Simulation summary

crystal	space group	system	method	HSE06-calculated single-axis √⟨u²⟩ of Cu at T = 0 K [angstrom]	HSE06-calculated single-axis √⟨u²⟩ of Cu at T = 298 K [angstrom]
KCuS	Pnma	element: Cu	harmonic phonons in HSE06 (as a correction to r2SCAN's)	0.0574	0.167